Computed values

formula; space group; experimental value; functional; result
C12H14N4O6; P-1; -; r2SCAN+rVV10; electron effective mass m* 5.60 m_e
orthorhombic TlVO2(TeO3); Pna21; density = 6.103 g/cm³ (single crystal, calculated from X-ray cell, X-ray diffraction); DFT-r2SCAN; "hull distance 0.0 meV per atom; cohesive energy of the solid 4.63 eV per atom; density ρ 6.18 g/cm³; E_form (SOC) -1.692 eV per atom"
rhombohedral Y6WO12; R-3; -; DFT-HSE06; "computed direct band gap 4.63 eV; computed band gap with SOC 4.47 eV; computed direct gap Eg,dir with spin-orbit coupling included 4.53 eV"
rhombohedral RhPd2Ag; R-3m; -; DFT-r2SCAN; total magnetic moment per atom 0.4 μ_B/atom
tetragonal Ni3Pt4Al; I4/mmm; -; DFT-r2SCAN; "net magnetization 0.36 T; electron spin polarisation at εF -58 %"
Rb3BaBi(P2O7)2; P21; -; r2SCAN shifted to the HSE06 gap; "refractive index in the long-wavelength limit 1.64; electronic contribution to the dielectric constant 2.68; refractive index at 589 nm 1.65; long-wavelength Δn 0.020; Δn(589 nm) 0.022; Abbe number 53"
Ni6Co3S8; Imm2; -; DFT-r2SCAN; "occupation n_3d per Ni atom 8.7; occupied Ni 3d band center relative to the Fermi level -2.52 eV; occupation n_3d per Co atom 7.7; occupied Co 3d band center relative to the Fermi level -2.38 eV; occupation n_3p per S atom 4.6; occupied S 3p band center relative to the Fermi level -5.33 eV"
monoclinic Pd2ZrSe3; P21/m; -; r2SCAN+rVV10; DOS at the Fermi level 0.63 per eV per atom
tetragonal InSn2Sb3; I4/mmm; -; r2SCAN+rVV10; "ε1 at 633 nm -29; ε2 at 633 nm 29"
tetragonal MoNiIr2; I4/mmm; -; DFT-r2SCAN; total magnetic moment per atom 0.1 μ_B/atom
monoclinic Sr2Ca2Mn3FeO12; Pm; -; r2SCAN+U; "net magnetization 0.38 T; electron spin polarisation at εF 88 %"
YCuTe2; P3m1; -; r2SCAN+rVV10; bulk modulus B 57 GPa